Computed values

According to r2SCAN, Mg1 Pt3 Si4 Sr2 [P-4m2, #115] has a CIE 1976 lightness of 78, a CIE a* of 1, a CIELAB b* of 12 and a C* (CIELAB color) of 12.
According to r2SCAN, Au1 In1 P2 [C2/m, #12] has an average Bader volume of Au of 22.8 Å3, an average Bader volume of In of 20.0 Å3 and an average Bader volume of P of 19.7 Å3.
At the r²SCAN+rVV10 level, Cs2TiBr4Cl2 [C2/m] shows a mean atomic volume of 32 A^3/atom.
According to r2SCAN, Bi2 Pt3 Sb2 [P21/c, #14] has a magnitude of C_Q(Sb) of 157 MHz and a position of the highest-frequency peak in the antimony NQR spectrum of 45.6 MHz.
At the r2SCAN level, LaGaSn2 [P4/mmm] shows a La 5d electron count per atom (filled states) of 2.4, a mean energy of the filled lanthanum 5d states measured from the Fermi level of -2.71 eV, a La 4f electron count per atom (filled states) of 0.2, a mean energy of the filled lanthanum 4f states measured from the Fermi level of -1.27 eV, a Ga 4s electron count per atom (filled states) of 1.4 and a mean energy of the filled gallium 4s states measured from the Fermi level of -5.38 eV.
At the r2SCAN level, Na6 O6 Os1 [R-3, #148] shows an Os–O nearest-neighbor distance of 1.95 Å and a Na–O nearest-neighbor distance of 2.25 Å.
At the r²SCAN+rVV10 level, Ca1 Ce2 K3 S6 [C2/m, #12] shows an E_f of -2.1 eV per atom.
According to r²SCAN+U+rVV10, vivianite-type Ni3(PO4)2·8H2O has an elastic modulus c44 of 31.7 GPa, an elastic modulus c55 of 54.7 GPa, an elastic modulus c66 of 23.5 GPa, an elastic modulus c15 of 10.9 GPa, an elastic modulus c25 of -1.4 GPa and an elastic modulus c35 of 5.4 GPa.